Computed values

Compound & Space group & Theory & Result & expt. \\
\hline
orthorhombic V$_{2}$O$_{3}$F & No. 74 & r2SCAN+U & modulus of rigidity 77.1 GPa; modulus of elasticity 198 GPa; negative ratio of transverse to axial strain 0.28; density ρ 4.45 g/cm3; bulk modulus (K) 121 GPa; universal elastic anisotropy index 2.5 & V2O3F (rutile, P42/mnm): density = 4.57 g/cm³ (X-ray density, X-ray cell) \\
hexagonal Y$_{6}$PtTe$_{2}$ & No. 189 & r2SCAN+rVV10 & ρλ product along the least favorable axis 59.0 ×10⁻¹⁶ Ω m²; current spin polarization 60 % & - \\
rhombohedral Ca$_{2}$Rh$_{2}$Zn$_{15}$ & No. 166 & r2SCAN meta-GGA & volume-normalised absorption cross-section of a small spherical particle in water over 400–700 nm 16 μm²/μm³; volume-normalised absorption cross-section of a small spherical particle in water over 700–1350 nm 3.0 μm²/μm³ & - \\
rhombohedral Sr$_{4}$RhO$_{6}$ & No. 167 & r2SCAN meta-GGA & bulk/shear modulus ratio 1.90; longitudinal wave speed c$_{L}$ 5.63 km s⁻¹; shear wave velocity 3.13 km s⁻¹; mean sound velocity v$_{m}$ 3.48 km s⁻¹; Debye temperature 423 K; minimal lattice thermal conductivity (k$_{min}$) 1.1 W/(m·K) & - \\
orthorhombic ScMoB$_{4}$ & No. 71 & r2SCAN meta-GGA & volume-normalised absorption cross-section of a small spherical particle in water over 400–700 nm 16 μm²/μm³; volume-normalised absorption cross-section of a small spherical particle in water over 700–1350 nm 7.2 μm²/μm³ & - \\
monoclinic ScPd$_{4}$In & No. 12 & r2SCAN meta-GGA & mean atoms-in-molecules (AIM) basin volume for Sc 10.1 Å3; mean atoms-in-molecules (AIM) basin volume for Pd 18.1 Å3; mean atoms-in-molecules (AIM) basin volume for In 16.1 Å3 & - \\
orthorhombic SiP & - & r2SCAN+rVV10 shifted to the HSE06 gap & long-wavelength index of refraction 2.99; electronic dielectric constant 8.94; refractive index n (λ = 589 nm) 3.29; long-wavelength refractive-index anisotropy 0.204; double refraction for 589 nm light 0.229; absorption threshold for vertical transitions at α = 1 μm⁻¹ 2.59 eV & - \\
Ti$_2$ICl$_3$ & No. 31 & r2SCAN+U+rVV10 & hole mass along the a-axis 5.8 m0; hole effective mass along the b axis 7.8 m0 & - \\
C6H6O3 & P-1 & r2SCAN+rVV10 shifted to the HSE06 gap & refractive index at 589 nm in a direction 26° from the b axis 1.50; refractive index at 589 nm approximately along c* 1.82; refractive index at 589 nm for light polarized at 34° to a 2.14 & - \\
cubic Sc$_{4}$NiPd & No. 216 & r2SCAN meta-GGA & ⟨q$_{Bader}$⟩(Sc) 1.24 e; ⟨q$_{Bader}$⟩(Ni) -2.52 e; ⟨q$_{Bader}$⟩(Pd) -1.97 e & - \\
HP-RbB$_{3}$O$_{5}$ & - & r2SCAN meta-GGA & E$_{hull}$ 11 meV atom⁻¹; cohesive energy of the solid 6.30 eV per atom; density ρ 3.37 g/cm3 & - \\
cubic Na$_{2}$ZrOsO$_{6}$ & No. 225 & HSE06 hybrid DFT & magnitude of the largest Os magnetic moment within atomic spheres 0.85 Bohr magnetons & - \\
trigonal MgZrTeO$_{6}$ & No. 163 & r2SCAN meta-GGA & volume 12.0 Å3/atom & - \\
monoclinic PtAg$_{2}$Au$_{4}$ & No. 12 & r2SCAN meta-GGA & E$_{form}$ 0.02 eV per atom & - \\
monoclinic Rb$_{3}$CeAc$_{2}$Se$_{6}$ & No. 12 & r2SCAN+rVV10 & energy separation to the next valence band of the same spin 1.54 eV; energy distance to the opposite-spin VBM 1.51 eV & - \\
cubic LaGaO$_{3}$ & - & r2SCAN meta-GGA & occupation n_5d per La atom 1.1; centre of gravity of the occupied La 5d states with respect to the top of the valence band -2.27 eV; occupation n_4f per La atom 0.2; centre of gravity of the occupied La 4f states with respect to the top of the valence band -1.41 eV; occupation n_4s per Ga atom 0.4; centre of gravity of the occupied Ga 4s states with respect to the top of the valence band -5.96 eV & - \\